Calculated properties

Formula; Case; Theory; Remark; Result
bond scission of adsorbed CH3OH that gives CH3O* and H* on rhodium (100); -; harmonic transition-state theory on r2SCAN+rVV10//rev-vdW-DF2; the same calculation in rev-vdW-DF2 missed its lab check on barriers; "log10 of the forward rate coefficient in s⁻¹ at 200 °C 9.4; log10 of the forward rate coefficient in s⁻¹ at 300 °C 9.9; log10 of the forward rate coefficient in s⁻¹ at 400 °C 10.3; log10 of the reverse rate constant in s⁻¹ at 300 °C, per site at unit coverages 5.2; log10 of the reaction probability per incident gas molecule at 300 °C 0.0"
reaction (CH3)2NNH2* → N(CH3)2* + NH2* on Ru(0001) precovered with 1.9 (MeCp) per nm²; 1.59 nm² cell; harmonic transition-state theory on r2SCAN+rVV10//rev-vdW-DF2; "the same calculation in rev-vdW-DF2 missed its lab check on clean surfaces' barriers; may be too fast, as any rise to the separated fragments isn't counted"; "log10 of the forward rate coefficient in s⁻¹ at 200 °C 9.6; log10 of the forward rate coefficient in s⁻¹ at 300 °C 10.2; log10 of the forward rate coefficient in s⁻¹ at 400 °C 10.7"